First-principles data

Within r2SCAN+rVV10//rev-vdW-DF2, the decomposition of chemisorbed or physisorbed HfBr₂ to surface-bound HfBr and Br on Hf/N-terminated HfN(100) (remark: this method puts whole depositions too far uphill) is found to have a surface reaction energy ΔE, each adsorbate in its own cell of 0.70 eV.
The reaction Ge-Se + H2O → Ge-OH + H-Se of one molecule with one Ge-Se bond in vitreous GeSe (for one 2.4 Å Ge–Se bond selected for low product energy, attacked Ge coordinated by 4 Se, leaving Se by 2 Ge, Ge–Se–Ge angle 94°) was studied in rev-vdW-DF2 on r2SCAN+rVV10 geometries (remark: the same calculation in r2SCAN+rVV10 missed its lab check on reaction energies; a learned potential made the glass), where its ΔE_rxn (vs. free molecule + empty glass, negative = favourable) equals 0.03 eV.
Within rev-vdW-DF2, the reaction Mo(PF3)6* → Mo(PF3)5* + PF3* on Mo(110) precovered with 6.8 O per nm² (1.75 nm² cell) (remark: this method puts whole depositions too far uphill; a bond is so stretched that an adsorbate may be little more than its pieces) is found to have a surface reaction energy ΔE, each adsorbate in its own cell of -0.80 eV.
Within rev-vdW-DF2, the reaction AlH2I* → AlHI* + H* on Al/Cu-terminated θ-CuAl2(101) (remark: this method puts whole depositions too far uphill) is found to have a surface reaction energy ΔE, each adsorbate in its own cell of -0.15 eV.
the reaction Al(Me-amd)(CH3)* → Al(Me-amd)* + CH3* on Al-terminated NiAl(100) (Me-amd: N,N'-dimethylacetamidinate) was studied in r2SCAN+rVV10//rev-vdW-DF2 (remark: this method puts whole depositions too far uphill), where its surface reaction energy ΔE, each adsorbate in its own cell equals -0.02 eV.
Within r2SCAN on r2SCAN+rVV10 geometries, the reaction As-As + H2 → As-H + H-As of one molecule with one As-As bond in vitreous As₂Se₃ (reacting bond 2.54 Å long, chosen for a low transition-state energy, attacked atom As bonded to 2 Se and 1 As, leaving atom As bonded to 2 Se and 1 As, angles 84° and 99° to the bond) (remark: the same calculation in r2SCAN+rVV10 missed its lab check on reaction energies; a learned potential made the glass) is found to have a ΔE_rxn (vs. free molecule + empty glass, negative = favourable) of 0.83 eV.
Within r2SCAN+rVV10//rev-vdW-DF2, CH₃OH* → CH₃* + OH* on the Rh(111) surface with 1.9 (EtCp) nm⁻² preadsorbed (supercell area of 1.57 nm²) (remark: not checked against measurements; the slab's lower magnetic state isn't used) is found to have a surface reaction energy ΔE, each adsorbate in its own cell of -0.33 eV.
breakdown of Al(CH₃)F₂ already adsorbed on Al/Ru-terminated RuAl(110) into AlF₂* and CH₃* was studied in RPBE//rev-vdW-DF2 (remark: this method puts whole depositions too far uphill), where its surface reaction energy ΔE, each adsorbate in its own cell equals 0.00 eV.